Calculated properties

cubic perovskite magnesium titanium trioxide
functional: DFT (PBEsol)
electron effective mass: 0.31 mₑ

HfZrVN3 (#156), -2.4% biaxial strain parallel to (0001)
functional: DFT (LDA)
remark: doubtful
calculated energy band gap: 0.00 eV

Li2FeCuO4 (#119)
functional: DFT (PBE)
magnetic moment per atom: 0.49 μB per atom

Sr2BiTaO6 (R-3)
functional: optB88-vdW
V/N: 15.0 A^3/atom

Na7LiB4O10 (P1)
functional: DFT (PBE)
a-axis length: 6.437 Å
b lattice parameter: 6.524 Å
lattice parameter c: 6.711 Å
density: 2.421 g/cc
mean NN distance: 1.708 Å

B2 CaHg
functional: DFT (r2SCAN)
density of states within about 0.2 eV of the Fermi energy: 0.529 states/eV per atom
average band velocity magnitude at E_F: 8.736 10⁵ m/s

ScInN2 (P4/mmm)
functional: WC
energy relative to the C2/m ordering: 28.86 meV atom⁻¹

WMo3Te8 (#187), ε_[1-100] = +2%, uniaxial
functional: rVV10
remark: doubtful
electron effective mass: 0.57 mₑ

GeSnBr2I2 (#160), ε_[1-100] = +2.4%, uniaxial
functional: rev-vdW-DF2
electron effective mass: 0.37 mₑ

calcium titanium trioxide (#221)
functional: GW (G0W0 from PBE)
calculated energy band gap: 3.35 eV
measured: CaTiO3 (Pnma): band gap 3.5 eV (powder)

LiVSe2 (#166), at a pressure of 2 GPa
functional: DFT (PBEsol)
magnetic moment per atom: 0.50 μB per atom

zinc blende cadmium monosulfide, ε_[111] = +0.75%, uniaxial
functional: revPBE+D3
lowest optical phonon frequency at Γ (imaginary shown as negative): 246.6 cm⁻¹